First-principles data

crystal  system  theory  remark  forward-switching intrinsic Ec, from the steepest gradient of the energy–polarization path [MV/cm]  intrinsic coercive field from max. dE/dP along the path, backward switching [MV/cm]
polar orthorhombic ZrO2 with Sn substituting for 6.25% of the cations  no applied stress, one quasirandom Zr30Sn2O64 supercell, single-domain homogeneous reversal by way of the T phase (P4_2/nmc)  DFT-r2SCAN  the same calculation in r2SCAN+rVV10 missed its lab check; real films switch at far lower fields  10.0  10.5
Ba-doped polar orthorhombic Hf0.5Zr0.5O2 (Pca2₁) with Ba on 3.12% of cation sites and charge-compensating vacancies on 1.56% of O sites  no applied stress, one quasirandom Zr16Hf15BaO63 supercell, single-domain homogeneous reversal by way of the T phase (P4_2/nmc)  DFT (LDA)  the same calculation in r2SCAN+rVV10 missed its lab check; real films switch at far lower fields  11.4  4.9
wurtzite AlN with Gd on 33.3% of the cation sites  (0001) film at -1% biaxial strain, one quasi-random Al32Gd16N48 cell, uniform polarization reversal through the layered hexagonal structure  DFT (LDA)  the same calculation in r2SCAN+rVV10 missed its lab check; real films switch at far lower fields  36.2  36.2
polar orthorhombic (Pca21) ZrO2 with Sc on 3.12% of the cation sites and Nb on 3.12% of the cation sites  fully relaxed, one Zr30ScNbO64 SQS, uniform shift-across (SA) switching path through Pbcm, O passing through the cation planes  DFT (LDA)  the same calculation in r2SCAN+rVV10 missed its lab check; real films switch at far lower fields  14.3  14.3